We ran GGA-PBEsol on La_Ba in LiBaP [P-6m2] (1 in 8) (remark: doubtful: the moment doesn't fit the electron count, so bands are partly filled on this k-mesh) and found that its total magnetic moment per cell is 0.778 μ_B and its maximum local spin moment is 0.113 μ_B.